A surface W atom (bonded to 10 W, and to N and Hf of the adsorbate; 0.1 Å above the adsorbate-free surface's top heavy atom) beside the adsorbed product of the step Hf(NMe2)4 → Hf(NMe2)3* + NMe2* on bare W(110) (coverage 0.88 per nm²) was studied in r2SCAN ΔSCF on r2SCAN+rVV10 geometries (remark: its lab check passed, but had no case like this; the product may have lower forms), where its W 4f7/2 binding energy (referenced to the Fermi level, calibrated to one measured line) equals 31.32 eV, its XPS chemical shift of W 4f7/2 from the substrate component equals -0.07 eV, its W 4f7/2 CLS in the initial-state approximation, relative to the substrate peak equals 0.09 eV and its screening component of the substrate-referenced tungsten 4f7/2 binding-energy shift equals -0.16 eV.